Calculations on a neutral N interstitial in Ca<sub>4</sub>Pd<sub>2</sub>N in I4/mmm, #139 (35-atom cell, from the pure elements) with r2SCAN yield a formation energy of -0.28 eV.
Calculations on LiFe<sub>3</sub>C in Pm-3m, #221 with PBEsol+SOC yield a density of states within about 0.4 eV of the Fermi level of 0.853 states/eV per atom, a largest spin moment on one atom of 1.747 μB and a largest orbital moment on one atom, in size of 0.074 μB.
With r2SCAN, we obtain for Cu<sub>2</sub>ZnO<sub>3</sub> in Pmmn, #59 a volume of 10.2 Å³ per atom.
With PBEsol, we obtain for the SrCa<sub>2</sub>Zn<sub>2</sub>(100) surface in I4/mmm, #139 (7.4 Å film) a work function of 2.73 eV.
Calculations on substitutional P on the O site (5-fold site) in Ca<sub>5</sub>Ir<sub>3</sub>O<sub>12</sub> in P-62m, #189 (1 in 24) with r2SCAN yield a substitution energy of 6.08 eV.
With r2SCAN+SOC, we obtain for Nb substituting for In (site 2 of 2) in Ti2In5 in P4/mbm (10% Nb) a density of states within about 0.4 eV of the Fermi level of 0.715 states/eV per atom.
With optB88-vdW, we obtain for Ti<sub>2</sub>Nb<sub>8</sub>Ge<sub>3</sub>Si<sub>3</sub> in P1, #1 a density of states within about 0.4 eV of the Fermi level of 0.670 states/eV per atom.
Calculations on a sheet of PbI2 in P3m1 (2 layers) with r2SCAN+rVV10 yield a mean distance to the nearest neighbour of 3.237 Å, a height between the outermost atoms of 10.86 Å and a mean spacing of the layers of 7.086 Å.
With PBEsol, we obtain for Ti6Sn2O in P-3m1 a bulk modulus of 139 GPa.
With LDA, we obtain for substitutional Hg on the Cu site in K<sub>4</sub>Cu<sub>2</sub>SbBi in Amm2, #38 (1 in 8) (remark: doubtful: it includes the strain energy of another functional's geometry) a substitution energy of -0.16 eV.
Calculations on the MgSnSb<sub>2</sub>(110) surface in I-42d, #122 (4.6 Å film) with LDA yield an ionization potential of 5.19 eV.
Calculations on As substituting for Te in stannite Cu2HgSiTe4 in I-42m (1 in 16) with GAM (remark: doubtful: it includes the strain energy of another functional's geometry) yield a substitution energy of 0.72 eV.
With HSE06, we obtain for Mo<sub>2</sub>Cr in P-3m1, #164 a calculated band gap of 0.00 eV.
With HSE06, we obtain for a neutral Ca vacancy (14-fold site) in anti-Ruddlesden–Popper Ca<sub>4</sub>Bi<sub>2</sub>O (35-atom cell) a calculated widest gap near the Fermi level of 1.340 eV and a calculated gap between filled and empty levels of 0.000 eV.
With HSE06, we obtain for the (11-20) surface of BaMnWO6 in P312 (10.2 Å film) a net magnetic moment of 0.33 μB per atom.
With HSE06, we obtain for neutral antisite Ge on the Pt sublattice in HfPtGe in Pnma, #62 (24-atom cell) a calculated gap between filled and empty levels of 0.000 eV.
Calculations on Ga substituting for Si (site 2 of 4) in Pd3NiSi4 in Pm (1 in 16) with r2SCAN yield a density of states within about 0.4 eV of the Fermi level of 0.268 states/eV per atom.
Calculations on Zr<sub>2</sub>PtGa<sub>2</sub> in P4/mbm, #127 with PBEsol yield a calculated band gap of 0.00 eV.
With HSE06, we obtain for the TiAu<sub>2</sub>(101) surface in I4/mmm, #139 (9.5 Å film) (remark: doubtful) a work function of 4.75 eV.
With HSE06, we obtain for substitutional Fe on the Mn site in MnSe in I-4m2, #119 (1 in 16) (remark: doubtful: it includes the strain energy of another functional's geometry) a substitution energy of 0.81 eV.
With HSE06, we obtain for Zr<sub>4</sub>PtGa in P4/mcc, #124 (remark: doubtful: it includes the strain energy of another functional's geometry) a formation energy of -0.67 eV per atom.
With PET-OMat-S (machine-learned potential), we obtain for AuCuSn<sub>3</sub> in P-1, #2 a formation energy of -0.05 eV per atom.
With r2SCAN, we obtain for the NpAs<sub>2</sub>(100) surface in P4/nmm, #129 (5.9 Å film) (remark: doubtful: it includes the strain energy of another functional's geometry) a surface energy of 1.27 J/m².
Calculations on the Hf<sub>2</sub>Ni<sub>2</sub>GaBi(100) surface in I-42d, #122 (8.5 Å film) with r2SCAN+rVV10 yield an ionization potential of 4.12 eV.